Calculated properties

Ba4Mn3MoO12 [Im-3m, No. 229] | PBE+U | enthalpy of formation -2.55 eV per atom
O4SbV [I-4m2, No. 119] | DFT-r2SCAN (remark: not the ground state; doubtful: it includes the strain energy of another functional's geometry) | enthalpy of formation -1.95 eV per atom
PdPt2Si [P2_1/m, No. 11] | DFT-PBE | enthalpy of formation -0.37 eV per atom
MoP [P63/mmc] | DFT-PBE (remark: doubtful: it includes the strain energy of another functional's geometry) | enthalpy of formation -0.22 eV per atom